Simulation summary

compound	symmetry	functional	powder average of the second-order non-linear coefficient d at zero frequency [pm/V]	maximum static SHG coefficient for parallel polarizations [pm/V]
NaLiNb2O6 (sodium lithium niobium oxide)	No. 146	r2SCAN, static, by perturbation theory	14.10	21.45
Li2TiGeB2O8	No. 82	r2SCAN, static, by perturbation theory	4.00	5.46
RbNaNb2O6	R3m	r2SCAN, static, by perturbation theory	16.13	20.75
NaLiV2O6 (sodium lithium vanadium oxide)	No. 146	r2SCAN, static, by perturbation theory	22.46	28.89
LiCdBO3	P-6	r2SCAN, static, by perturbation theory	2.25	3.26
BaBeSiO4	No. 159	r2SCAN, static, by perturbation theory	0.87	1.23
NaLuOsH6 (sodium lutetium osmium hydride)	No. 216	r2SCAN, static, by perturbation theory	14.76	20.16
CaGaCl3 (calcium gallium chloride)	No. 161	r2SCAN, static, by perturbation theory	0.50	0.75
BeCO3·H2O	No. 1	r2SCAN, static, by perturbation theory	1.35	2.33
AlO(OH)	No. 31	r2SCAN, static, by perturbation theory	0.49	0.83
H2Si2O3	No. 183	r2SCAN, static, by perturbation theory	0.62	0.77
GaSb(PO4)2	P1	r2SCAN, static, by perturbation theory	1.28	2.85